First-principles data

Within PBE0-D3(BJ) on r2SCAN+rVV10 geometries, the reaction Ta-O + H2O → Ta-OH + H-O of one molecule with one Ta-O bond in Ta2O5 (amorphous) (single typical site: bond length 2.05 Å, Ta under attack with 6 O neighbors, departing O with 3 Ta neighbors and angles to the bond of 108° and 124°) (remark: a learned potential made the glass; the attacked bond doesn't fully break; a higher saddle may lie on the way) is found to have a theoretical gap of the cell at Γ (at the transition state) of 5.48 eV.
Within scalar-relativistic PBE0, a pair of neutral Cd and Ba atoms in vacuum (lowest-lying state found, classical elastic scattering, repulsive part of the interaction, vs. relative kinetic energy) (remark: not checked against measurements) is found to have a momentum-transfer cross section (at 100 eV) of 5.67 Å², a momentum-transfer cross section (at 300 eV) of 3.62 Å², a momentum-transfer cross section (at 1000 eV) of 2.08 Å² and a momentum-transfer cross section (at 3000 eV) of 1.12 Å².
The Ga–O complex (Ga(Zn)–O(i)) in IGZO (InGaZnO4) (space group P2/m) (row-ordered Ga/Zn, charge state -1, C1 symmetry) was studied in HSE06 at r2SCAN's lattice (remark: further local modes may be missing), where its mean distance from O to 2 Ga neighbours (for the defect's O) equals 1.806 Å.
Ru at the Ge position (Ru(Ge)) in orthorhombic germanium monoselenide was studied in HSE06 (remark: a charge may not be stable; a further charge may be stable), where its lowest stable charge equals -2 e.
Within r2SCAN+rVV10, a C atom (bonded to 3 H and C) of intact adsorbed EtI on amorphous HfO2 with 6.7 OH groups/nm² (adsorption density 0.84 nm⁻²) (remark: one small patch, and a learned potential made the glass) is found to have a shortest bond length C-H of 1.09 Å, a longest bond length C-H of 1.10 Å, a bond length C-C of 1.51 Å and a height above the adsorbate-free surface's top heavy atom of 0.2 Å.
Within r2SCAN+rVV10//rev-vdW-DF2, MoF6 adsorbed on Mo(110) precovered with 23.2 B per nm² (1.12 nm² cell) (remark: the same calculation in rev-vdW-DF2 missed its lab check on clean surfaces; it binds differently on the clean surface) is found to have a change in adsorption energy from the clean surface (positive if weaker) of 2.94 eV.
Within HSE06 + Boltzmann transport with a constant relaxation time, Mg3Au (space group P63cm) (after r2SCAN structural relaxation) (remark: the same calculation in r2SCAN missed its lab check on Hall coefficients for a constant mean free path; a component's sign depends on the scattering that is assumed; may not be converged) is found to have an ordinary weak-field Hall coefficient at 295 K (negative if electron-like) (field along a) of 1.97 ×10⁻¹⁰ m³/C, an ordinary weak-field Hall coefficient at 295 K (negative if electron-like) (field along c) of 0.372 ×10⁻¹⁰ m³/C and an ordinary weak-field Hall coefficient at 295 K (negative if electron-like) (averaged over directions) of 1.43 ×10⁻¹⁰ m³/C.
Within HSE06 on r2SCAN geometries, an H atom (neighbours Zn at 1.73 Å (which has 3 O), Ga at 1.85 Å (3 O); nearest O at 2.55 and 2.77 Å) at an O vacancy holding one H (charge 0; as H on metal; the missing O was bonded to 1 Ga and 3 Zn; nearest metals Ga at 1.8 Å, Zn at 1.9 Å, Zn at 2.4 Å, Zn at 2.7 Å and Ga at 2.9 Å) in amorphous 1:3:6 indium-gallium-zinc oxide (remark: a learned potential made the glass; it may ionize in a larger cell; this form is never the stable one in HSE06) is found to have a net s spin on the atom (in its PAW sphere) of 0.021 electrons.